First-principles data

Formula & Space group & Case & Theory & Remark & Result \\
\hline
BiHSrZn & P3m1 & - & PET-OMat-S (machine-learned potential) & - & stiffness matrix element C44 24.04 GPa; νH 0.246; vL (polycrystal) 3.272 km/s; vt (polycrystal) 1.899 km/s; Debye temperature from elastic constants 220.4 K \\
AlCu5 & P2/m & - & vdW-DF2 & - & E_f -0.1 eV atom⁻¹ \\
CaO8Pd4 & R-3m & - & BEEF-vdW & doubtful: the average over energy may be far from the value at the Fermi level itself, and can even change the other way & density of states within about 0.4 eV of the Fermi energy 0.784 states/eV per atom \\
Cr7Ni & Im-3m & - & AM05+SOC & - & net magnetic moment μ 0.1 μ_B/atom \\
Pb4SiSn5 & Cm & - & SevenNet-0 (machine-learned potential) & - & bulk modulus B0 33 GPa \\
Ba4Bi3LiO12 & Im-3m & in the unit cell of LiBa4Ta3O12 & evGW@r²SCAN & - & calculated minimum direct band gap 2.865 eV; median of the energy distribution of optical transitions 10.10 eV \\
MoNb2O8 & Cmm2 & uniaxial [010] strain of -2.4% & HSE06 & doubtful: two programs disagree under PBEsol & mean NN distance 1.820 Å; smallest first-neighbour distance of niobium 1.766 Å; longest Nb bond length in the first coordination shell 2.213 Å \\
Zr4C2PSe & P-6m2 & - & PBEsol & - & stiffness matrix element C33 336.5 GPa; stiffness matrix element C44 149.7 GPa; νH 0.222; vL (polycrystal) 7.118 km/s; vt (polycrystal) 4.256 km/s; Debye temperature from elastic constants 560.3 K \\
CdLi2STe & P3m1 & biaxially strained by +1.5% in the (0001) plane & DD-RSH-CAM & - & calculated Eg 2.7 eV \\
AlGaMg4Pd2 & P-6 & - & TPSS & - & calculated Eg 0.0 eV \\
O6PbV2 & Pmma & - & r²SCAN & - & average volume per atom 12 Å³/atom \\
Hf4NbC4 & I4/m & - & PET-MAD-S 1.6 (machine-learned potential) & - & lowest Γ-point phonon frequency excluding acoustic modes (imaginary reported as negative) 133.2 cm⁻¹ \\
Ba2PdRhSn4 & Amm2 & under 1.5 GPa & WC & - & density of states within about 0.2 eV of the Fermi energy 0.451 states/eV per atom \\
Co3Mo & P63/mmc & in the unit cell of Co3Ni & PBEsol & - & density of states within about 0.2 eV of the Fermi energy 0.933 states/eV per atom; spin polarization P close to the Fermi level 3.21 %; largest local spin magnetic moment μ_spin 0.146 Bohr magnetons \\
CaGeTe2 & Fd-3m & - & PET-OMAD-S (machine-learned potential) & - & average volume per atom 29 Å³/atom \\
CdIn3Ir4Rh4Al4 & P-43m & - & SevenNet-0 (machine-learned potential) & without LO-TO splitting & highest optical phonon frequency at Γ 278 cm⁻¹ \\